First-principles data

CuAu-I ordered GaInAs₂ (space group P4̄m2, No. 115), platinum-on-gallium substitution (Pt_Ga), spin state with total moment 1 μB for defect charge 0 and 0 μB for defect charge -1 | DD-r2SCAN | mass-weighted lattice relaxation ΔQ between the 0 and -1 charge states 3.83 amu^½ Å | maximum atomic displacement between charge states 0 and -1 0.18 Å
amorphous 4:2:3 indium-gallium-zinc oxide, O atom (neighbours Zn at 1.90 Å (which has 4 O), Zn at 1.95 Å (4 O), In at 2.20 Å (5 O), In at 2.32 Å (6 O); 2.52 Å from the defect) at an O vacancy holding one H (charge -1; as H on metal; the missing O was bonded to 1 In, 1 Ga and 2 Zn; nearest metals In at 1.4 Å, In at 2.1 Å, In at 2.1 Å, Zn at 3.0 Å and Ga at 3.4 Å) | r2SCAN (remark: not checked against measurements; a learned potential made the glass; metals trap two of the electrons, and in HSE06 such forms are almost never as stable as charge +1; without the cell's charged background, about 0.2 eV higher per unit of positive charge; with the core hole its sign may differ) | initial-state chemical shift of the O 1s binding energy from its mean in the defect-free film -0.28 eV | defect-induced initial-state shift in the O 1s binding energy of the same atom -0.61 eV